Simulation summary

the PbSn4Te5(110) surface [I4/mmm] (6.4 Å thick layer) was studied in PBE, where its E_surf equals 0.08 J m-2.
Within PBEsol, the CsCl-type ruthenium monosilicide(110) surface (4.1 Å thick layer) is found to have an E_surf of 2.09 J m-2.